DFT results

Hf2Sn [No. 139], under biaxial strain of +3% in the (001) plane, other dimensions fixed | MACE-MPA-0 (machine-learned potential) | energy relative to the unstrained cell: 25.92 meV/atom | mean in-plane stress, positive in tension: 5.857 GPa
CaLaY2Te4 [No. 10], uniaxial strain ∥ [001]: -0.8% | DFT-PBEsol | density of states within about 0.2 eV of the Fermi level: 0.523 states/eV per atom | energy relative to the unstrained cell: 0.272 meV/atom | uniaxial stress, positive in tension: -0.356 GPa
ordered Mg0.2Zn0.4Hg0.4Te [No. 44] | DFT-PBEsol | mean electron mass: 0.04 m_e
Ti2RuRhCo2Al2 [No. 115] | PBEsol+DMFT | theoretical band gap: 0.00 eV
D019 WIr3 [No. 194], under biaxial strain of +1.6% in the (11-20) plane, other dimensions fixed | DFT-r2SCAN | mean distance to the nearest neighbour: 2.751 Å | shortest distance from W to its first shell of neighbours: 2.753 Å | longest distance from W to its first shell of neighbours: 2.796 Å
In6TaVO8 [No. 25], under biaxial strain of +1.6% in the (001) plane, other dimensions fixed | DFT-PBEsol | energy relative to the unstrained cell: 2.028 meV/atom | mean in-plane stress, positive in tension: 1.324 GPa
ordered AsSe1.5S0.5 [No. 8] | HSE06+D3 | volume: 24.7 Å³/atom
HfRhP [No. 62], (001) in-plane biaxial strain of +1.5% | r²SCAN+SOC | density of states within about 0.4 eV of the Fermi level: 0.198 states/eV per atom | energy relative to the unstrained cell: 7.738 meV/atom | mean in-plane stress, positive in tension: 5.422 GPa
zirconium tin carbide [No. 194], using the Zr2GeC cell parameters | DFT-r2SCAN | bulk modulus: 204 GPa
Ti4N3 [No. 139], pressure: 7.5 GPa | DFT-r2SCAN | reflectance at 589 nm: 56.37 % | refractive index at 589 nm: 2.517 | extinction coefficient at 589 nm: 3.272 | refractive index at 193 nm: 2.042 | extinction coefficient at 193 nm: 1.711
Cu2ZnSnS4 [Pmn21] | DFT-HSE06 | theoretical band gap: 1.41 eV
Li2CrBr4 [No. 12], using the Li2CrCl4 cell parameters | DFT-PBEsol | density of states within about 0.4 eV of the Fermi level: 0.235 states/eV per atom | largest spin moment on one atom: 3.561 μB